Calculated properties

## Cr3O8 in #12
r²SCAN+U+rVV10 and HSE06 results
high-frequency dielectric constant: 5.58
ionic contribution to the dielectric constant: 17.1
refraction index: 2.36
birefringence Δn: 0.590
sub-gap reflectivity R: 0.164
electronic polarisability: 19.7 Å³ per formula unit

## cobalt antimony sulfide in #61, evaluated at temperature T = 600 K
DFT-r2SCAN results
lattice thermal conductivity along the a axis: 7.3 W/(m·K)
κL,b: 8.1 W/(m·K)
κL along c: 6.0 W/(m·K)

## Ca3Pd2 in #148
DFT-r2SCAN results
ħω_p,a: 2.5 eV
c-axis plasma frequency: 3.1 eV

## OSc2Se2 in #12, evaluated at temperature T = 300 K
DFT-r2SCAN results
median phonon group velocity (heat-carrying modes, κ_max direction): 2.3 km/s
median relaxation time τ of the heat carriers in the direction of maximum thermal conductivity: 6.8 ps

## CaSb4Sr5 in #12
r²SCAN+rVV10 results
remark: has imaginary modes; without LO-TO splitting
highest Γ-point phonon frequency: 169 cm-1

## ordered inverse spinel magnesium indium oxide in #91, evaluated at temperature T = 600 K
DFT-r2SCAN results
50% quantile of the κL-weighted phonon frequency distribution for a 100 nm grain size: 68 cm-1
90% quantile of the κL-weighted phonon frequency distribution for a 100 nm grain size: 149 cm-1

## Bi2BrErO4 in #123
DFT-r2SCAN results
electron Fröhlich parameter αe: 1.39
e⁻ polaron binding energy: 61 meV
polaron effective mass m*p (electron): 0.34 m_e
hole Fröhlich coupling constant: 2.74
polaron binding energy Ep (holes): 127 meV
average LO phonon energy: 44 meV

## BaF11LiZr2 in #87
DFT-r2SCAN results
average on-site force constant of Li: 51 N/m
average on-site force constant of Ba: 75 N/m
average on-site force constant of Zr: 452 N/m
average on-site force constant of F: 125 N/m